1. indium monophosphide, antisite P on the In sublattice, total magnetic moment 1 μB for q = +1 and 0 μB for q = 0, metastable configuration at q = 0: DFT-r2SCAN generalised configuration coordinate offset ΔQ between the +1 and 0 charge states 2.32 amu^½ Å, largest shift in atomic position between the relaxed +1 and 0 charge states 0.14 angstrom
2. m-ZrO2 (111) slab in vacuum (P21/c, 5 cation layers), HCl adsorbed on both faces, 3 per 49 Å² on each: one-shot HSE06 on r2SCAN+rVV10 orbitals and geometries (remark: not checked against measurements; sensitive to the arrangement of H; the k-mesh can miss a band edge) mean electron affinity χ of the two faces, referenced to the bulk conduction band minimum 4.48 eV
3. the gas-phase insertion RhCl(PF3)2 + SiCl2 → Rh(SiCl3)(PF3)2: r2SCAN-D4//ωB97X-D3(BJ) (remark: the same calculation in ωB97M-V missed its lab check on transition metals' reaction enthalpies; the bond is only partly broken in the product) enthalpy of reaction at 298 K -235.0 kJ/mol
4. rutile titanium(IV) oxide, Rh substituting for Ti, magnetic moment 2 μB in charge state +1 and 1 μB in charge state 0, metastable configuration in charge states +1 and 0: DFT-r2SCAN (remark: depends on the cell's size) generalised configuration coordinate offset ΔQ between the +1 and 0 charge states 1.28 amu^½ Å, largest shift in atomic position between the relaxed +1 and 0 charge states 0.07 angstrom
5. monoclinic gallia, defect pair of Si substituting for Ga and C substituting for O, charge 0, spin 1/2, on the Ga site with 4 O at a mean 1.84 Å and the O site with 3 Ga at a mean 1.87 Å, about C1 symmetry, nucleus: O with 1 Si at 1.68 Å and 2 Ga at 2.05 to 2.15 Å, 2.81 Å from the atom with the most spin: PBEsol on HSE06 geometries a_iso(¹⁷O) -7.58 MHz, A_dip(¹⁷O) (A∥ = A_iso + 2A_dip) -2.67 MHz, quadrupolar coupling constant χ of oxygen-17 -2.92 MHz, local spin population from Voronoi analysis 0.016 electrons
6. amorphous In-Ga oxide (In:Ga = 3:1), O atom (bonded to 2 In and 2 Ga; 2.58 Å from the defect) at an O vacancy (charge 0; the missing O was bonded to 3 In and 1 Ga; nearest metals In at 1.8 Å, In at 2.0 Å, Ga at 2.1 Å, In at 2.7 Å and Ga at 3.7 Å): LAK on r2SCAN geometries (remark: such values missed their lab check; a learned potential made the glass; it may ionize in a larger cell) ¹⁷O quadrupolar coupling constant C_Q 2.91 MHz
7. rutile SnO2 (space group P42/mnm), Rh on Sn's site, charge 0, spin 1/2, about D2h symmetry, nucleus: O with 1 Rh at 1.97 Å and 2 Sn at 2.10 Å, 1.97 Å from the atom with the most spin, mean of 2 alike: DFT-HSE06 a_iso(¹⁷O) -8.50 MHz, A_dip(¹⁷O) (A∥ = A_iso + 2A_dip) -16.9 MHz, quadrupolar coupling constant χ of oxygen-17 5.83 MHz, η 0.68, local spin population from Voronoi analysis 0.096 electrons, integrated s spin density inside the atomic PAW sphere 0.002 electrons
8. amorphous SiO2 with one OH group per six Si atoms (Si36O75H6 model), reaction Si-O + H2S → Si-SH + H-O of one molecule with one Si-O bond, for one 1.61 Å Si–O bond chosen for its low-energy transition state, attacked Si coordinated by 4 O, leaving O by 2 Si, Si–O–Si angle 140°: r2SCAN on r2SCAN+rVV10 geometries (remark: the same calculation in r2SCAN+rVV10 missed its lab check on reaction energies; the glass is a bond-switching model) energy change on reaction, starting from the free gas and the gas-free glass (negative when favoured) 0.95 eV
9. clean (111) surface of silicon in its 2×2 adatom reconstruction, reaction H2S(g) → SH* + H* (dissociative adsorption; SH goes to the Si adatom and H to the Si rest atom) at an adatom and the nearest rest atom (bare Si and bare Si), periodic surface cell, 1.54 nm²: r2SCAN+rVV10 (remark: not checked against measurements) binding energy before reaction (negative if bound) -0.38 eV, reaction energy with the separated reactants as the zero of energy, to the product -2.33 eV
10. gas-phase dissociation Cu(nacnac)(CNMe)⁻ → Cu(CNMe)⁻ (as loosely held pieces) + nacnac, CNMe: methyl isocyanide, nacnac: N,N'-dimethyl-2,4-pentanediiminato: ωB97M-V//ωB97X-D3(BJ) (remark: not checked against measurements; the ion is at best metastable; a dipole-bound anion wouldn't show in this basis) D(0 K) 3.16 eV
11. the intermediate in the aqueous cleavage of the Cd-Se bond of Cd(OH)(H2O)2-SeH (a cluster model of CdSe) by HCl, 3 further explicit waters, etchant at 1 mol/L, its parts already together, a path on which the metal first binds the new group; at this point: with the bond whole and a new group other than water on the metal: B3LYP-D4/C-PCM Cd-Se bond distance (bond to the leaving group) 2.577 angstrom, new Cd–Cl bond length 2.486 angstrom, angle between the newly formed bond and the leaving-group bond 139 °
12. C6H6 adsorbate on the Si/Ti-terminated Ti5Si3(0001) facet: detailed balance with unit sticking on optB88-vdW//rev-vdW-DF2 (remark: the same calculation in rev-vdW-DF2 missed its lab check on binding energies; the program warned about an electronic state) log₁₀ of the desorption rate coefficient in s⁻¹ at 200 °C -2.3, log₁₀ of the desorption rate coefficient in s⁻¹ at 300 °C 1.0, log₁₀ of the desorption rate coefficient in s⁻¹ at 400 °C 3.3
13. Br-for-H exchanged 4H-SiC(000-1) (12.2 per nm²) starting from one H on every top C, 0.98 nm^2 surface supercell: r2SCAN+rVV10 (remark: a rebuilt layer, which a real surface needn't reach; on the hexagonally stacked one of this polytype's two terraces) Q_Bader (mean, before modification) of surface Si that ends up bonded to 1 added Br 2.91 e, mean atoms-in-molecules (AIM) Bader charge after the modification for surface Si having 1 added Br in its coordination shell 2.85 e, mean Si–C back-bond length before modification, for back bonds that stay intact, surface Si bonded to 1 of the added Br 1.873 angstrom, ⟨d(Si–C)⟩ of the intact back bonds after modification for surface Si bonded to 1 of the added Br atoms 1.886 angstrom
14. amorphous multicomponent oxide with In, Ga and Zn cations in a mole ratio of 3:2:1, O atom (bonded to 1 In, 1 Ga and 2 Zn; 2.83 Å from the defect) at an O vacancy (charge 0; the missing O was bonded to 1 In, 1 Ga and 2 Zn; nearest metals In at 1.7 Å, Zn at 1.9 Å, Zn at 2.2 Å, Ga at 2.6 Å and In at 3.6 Å): DFT-r2SCAN (remark: not checked against measurements; a learned potential made the glass; includes a lasting rearrangement of the glass; with the core hole its sign may differ) ΔE_B(O 1s, initial state) with respect to the pristine-film O average 0.46 eV, O 1s BE shift (initial state only, same atom, defective minus pristine) -0.08 eV
15. a-Ga-Zn-O (cation ratio Ga:Zn = 1:2), hydroxyl's O at an O vacancy holding two H (charge +2): LAK on r2SCAN geometries (remark: such values missed their lab check; a learned potential made the glass; some sites include a lasting rearrangement of the glass) unsigned ¹⁷O QCC (C_Q), avg. of 7 sites 5.55 MHz, min abs(C_Q) of ¹⁷O over 7 sites 4.32 MHz, 7-site maximum of the magnitude of C_Q = eQV_zz/h for O-17 6.55 MHz, variability (1 SD) in the magnitude of the ¹⁷O QCC (C_Q) across 7 sites 0.88 MHz
16. interstitial F in the subsurface of Co/Si-terminated CoSi2(110), areal fluorine concentration 1.2 nm⁻², lowest-energy configuration with the atom in the first 2.15 Å below the surface: rev-vdW-DF2 F vibrational frequency (lowest of three modes, frozen lattice) 162 cm-1, second lowest of the three F normal-mode frequencies in a rigid host 354 cm-1, F local vibrational mode (LVM) frequency, highest of three, host frozen 496 cm-1
17. thermal ALD of Ru on Ru(10-15) from Ru(PhEt)(chd), then NH3, doses: 10 Pa for 2 s then 100 Pa for 10 s, with 5 s purges, PhEt: ethylbenzene, chd: 1,3-cyclohexadiene: a mean-field microkinetic model on r2SCAN+rVV10//rev-vdW-DF2 (worse than guessing on published processes) (remark: this model missed its lab check; every site acts as a step edge in the model; the precursor already loosens a ligand as it lands; the model has no sink for the precursor's carbon, so any that stays limits growth; no growth of Ru, with solid C favoured; that may be false, as this functional puts deposition too far uphill) net Ru gain per ALD cycle at a substrate temperature of 300 °C 0.061 atoms/nm²
18. NiF2(110), reaction Ni* + 2 F* + NH3(g) → Ni vacancy + NiF2(NH3)(g) at a top Ni atom (originally bonded to 5 F), 1.20 nm² cell: RPBE//r2SCAN+rVV10 (remark: not checked against measurements) overall reaction energy, normalized per atom removed 1.84 eV
19. In2O3 (amorphous), O atom (neighbours In at 2.17 Å (which has 6 O), In at 2.18 Å (6 O), In at 2.29 Å (6 O), In at 2.37 Å (6 O)), defect-free, melt-quenched sample 5, broadened by 1 eV, energy scale aligned to the experimental peak of ZnO: LAK with a full core hole on r2SCAN geometries (remark: not checked against measurements; a learned potential made the glass) oxygen K-edge photoabsorption cross section at peak 1 of 2 0.98 Mb, absolute height of the 2nd of 2 peaks in the oxygen K-edge absorption spectrum 0.90 Mb
20. beta-Si3N4 (space group P63/m), interstitial Ta, net spin 3 μB at charge +2 and 2 μB at charge +1: DFT-r2SCAN (remark: from an extrapolated curve; such barriers missed their lab check, and real ones can be far lower) E_b,n (classical, CC diagram, q = +2 before capture) 1.73 eV
21. α-cristobalite SiO2(101) with 4.9 single silanols per nm², band of the rock of CH3 bonded to N (mixed with the antisymmetric N-C stretch of CH3 bonded to N; the 3rd highest in wavenumber of 3 such; 2 modes per cell) at the reacting site after the step Zr-O-H* + Hf(NMe2)4 → Zr-O-Hf(NMe2)3* + HNMe2 (earlier: ZrCl4 binds at O-H and loses Cl as HCl, then H2O replaces the grafted group's Cl with OH, releasing HCl (three times)), 1.6 nm² cell: rev-vdW-DF2 (remark: not checked against measurements; the product may have lower forms) absolute IR intensity A per cell (E-field perpendicular to the surface) 5.7 km/mol
22. HfO2 (space group Pca21), F on O's site next to Y on Hf's site, charge +1, spin 1/2, on the O site with 3 Hf at a mean 2.10 Å, about C1 symmetry, nucleus: O with 2 Hf at 2.12 to 2.17 Å, 1 Y at 2.36 Å and 1 O at 2.39 Å, with the most spin: DD-PBE0 on HSE06 geometries (remark: the electron may be partly the host's own) a_iso(¹⁷O) -45.6 MHz, A_dip(¹⁷O) (A∥ = A_iso + 2A_dip) -101 MHz, quadrupolar coupling constant χ of oxygen-17 -11.1 MHz, local spin population from Voronoi analysis 0.655 electrons
23. *SiH3SiHSiH3 decomposition to *SiH3SiH + *SiH3 over the Ni/Si-terminated (010) facet of NiSi (lattice constants b < a < c): r2SCAN+rVV10//rev-vdW-DF2 (remark: not checked against measurements; the surface itself rearranges; an adsorbate has partly split; a pose with a barely broken bond is lower) surface reaction energy ΔE, each adsorbate in its own cell -0.55 eV
24. a shorted capacitor of polar (Pca21) Hf0.5Zr0.5O2 (001) between VN(110) electrodes, 8 cation planes thick, ordered alloy, rock-salt VN strained to fit the film, single domain, polarization counted from cubic fluorite: LDA on r2SCAN+rVV10 geometries (remark: the same calculation in r2SCAN+rVV10 missed its lab check; the electrode is strained by up to 6.4%; an electrode reconstructed; an interface reacted; includes any change in the interface's bonding) electron barrier with polarization pointing away from the electrode minus that with it pointing toward the electrode 0.11 eV